[RPBE on r2SCAN geometries] NiSi in Pnma, Bi on Ni's site, rich limits set by the pure elements or spontaneous vacancies, ignoring other compounds (remark: not checked against measurements): Bi impurity formation energy in the Ni-rich limit, referenced to bulk Bi = 5.96 eV, Bi impurity formation energy in the Si-rich limit, referenced to bulk Bi = 5.03 eV
[HISS] wurtzite aluminum nitride in No. 186, nitrogen-site antimony, total magnetic moment 0 μB for q = 0 and 1 μB for q = -1 (remark: such values missed their lab check): Franck–Condon relaxation energy in charge state 0 after a vertical transition from charge state -1 = 1.43 eV, Huang–Rhys factor in charge state 0, starting from the geometry of charge state -1 = 30, effective phonon energy at charge 0, 0/-1 configuration coordinate = 44 meV, effective phonon energy at charge -1, 0/-1 configuration coordinate = 46 meV, free-to-bound emission linewidth at 0 K (hole capture in charge state -1) = 0.65 eV
[DFT (r2SCAN)] near-interface O interstitial in the m-HfO2(001)/a-SiO2 stack, 5.1 Å into the monoclinic HfO2 from interface 2, bonded to 3 Hf + 1 O at charge +2, bonded to 3 Hf at charge -2 (remark: one site in one model; a metastable level in HSE06; not converged with the cell's size; the same calculation in HSE06 missed its lab check): (+2/+1) charge transition level above the VBM of monoclinic HfO2 = 0.26 eV
[DFT (r2SCAN)] trimolybdenum silicide in No. 223, interstitial gallium atom (remark: not checked against measurements): heat of solution of Ga from bulk gallium = 6.24 eV